optB88-vdW run on tetragonal MgHfYAg (P4mm) finished: electronic DOS in a window of about ±0.2 eV centered on the Fermi energy = 1.062 states/eV per atom, avg. Fermi velocity vF = 2.645 10⁵ m/s
DFT (PBEsol) run on rhombohedral dysprosium oxyfluoride (R-3m) finished: electronic DOS in a window of about ±0.2 eV centered on the Fermi energy = 2.409 states/eV per atom, spin polarization P close to the Fermi level = -100 %, highest spin magnetic moment among all atomic sites = 4.841 Bohr magnetons
HSE06 hybrid DFT run on HfNb2Si3Ge3 (C2) finished: electronic DOS in a window of about ±0.2 eV centered on the Fermi energy = 0.187 states/eV per atom
DFT (PBEsol) run on TaRuNiSi3 (R3m) finished: electronic DOS in a window of about ±0.2 eV centered on the Fermi energy = 0.390 states/eV per atom